DFT results

| formula | symmetry | system | theory | result |
|---|---|---|---|---|
| cubic TiZr3O | Pm-3m, cubic | - | r²SCAN | lattice parameter a 4.478 Å; crystal density 6.242 g/cc; mean nearest-neighbour distance 2.425 Å |
| SnPtS4 | P-4m2 | +1% uniaxial strain along [001] | HSE06 | lattice parameter a 7.198 Å; lattice constant c 10.19 Å; crystal density 5.562 g/cc; mean nearest-neighbour distance 2.435 Å; shortest Pt–neighbor distance in the first coordination shell 2.372 Å; longest Pt bond length in the first coordination shell 2.389 Å |
| monoclinic Pt2La8Se2TeS3 | C2/m, monoclinic | under biaxial strain of -2.25% in the (100) plane | r²SCAN | lattice parameter a 15.01 Å; unit-cell edge length b 8.279 Å; lattice constant c 8.445 Å; crystal density 7.179 g/cc; mean nearest-neighbour distance 2.910 Å; shortest Se–neighbor distance in the first coordination shell 2.959 Å |
| orthorhombic Ga2NiIr2Ti3Si | Amm2, orthorhombic | - | r²SCAN | lattice parameter a 2.979 Å; unit-cell edge length b 12.19 Å; lattice constant c 7.078 Å; crystal density 9.743 g/cc; mean nearest-neighbour distance 2.510 Å |
| orthorhombic NiFeMo6Nb8 | Fmmm, orthorhombic | under 3 GPa | r²SCAN | lattice parameter a 6.390 Å; unit-cell edge length b 8.944 Å; lattice constant c 17.82 Å; crystal density 9.350 g/cc; mean nearest-neighbour distance 2.701 Å; shortest Ni–neighbor distance in the first coordination shell 2.708 Å |
| orthorhombic Ga2In3PSb4 | Imm2, orthorhombic | - | r²SCAN | lattice parameter a 4.412 Å; unit-cell edge length b 4.426 Å; lattice constant c 31.37 Å; crystal density 5.431 g/cc; mean nearest-neighbour distance 2.684 Å |
| YSc2InN | P4/mmm | - | r²SCAN | lattice parameter a 4.511 Å; lattice constant c 4.748 Å; crystal density 5.286 g/cc; mean nearest-neighbour distance 2.466 Å |
| monoclinic RuKO3 | P2_1/c, monoclinic | under biaxial strain of +1% in the (001) plane | HSE06 | lattice parameter a 7.339 Å; unit-cell edge length b 5.502 Å; lattice constant c 11.59 Å; crystal density 3.053 g/cc; mean nearest-neighbour distance 1.956 Å; shortest O–neighbor distance in the first coordination shell 1.712 Å |